Simulation summary

orthorhombic Ba2PrGaSe5 (#36); HSE06 (remark: without spin-orbit coupling); assured complexity factor of the electrons in HSE06: 1.2; assured density-of-states mass of the electrons in HSE06: 0.32 mₑ; least vertical distance from the electrons' band to the next, near its edge, in HSE06, up to 5 eV: 0.44 eV